Formula	System	Functional	Remark	Internal bias voltage at zero displacement field (top minus bottom electron barrier height) [V]
ferroelectric Pca2_1 Hf₀.₅Zr₀.₅O₂(001) film sandwiched between Ti-terminated TiN(111) electrodes under short-circuit conditions	8 cation planes thick, ordered alloy, rock-salt TiN strained to fit the film, abrupt single-domain model, polarization counted from cubic fluorite, with 1/2 O added for each outermost cation at its top interface	TASK on r2SCAN+rVV10 geometries	not checked against measurements; electrons in the film probably pin an interface's barrier; such voltages were far off in lab checks, mostly with the wrong sign	-0.07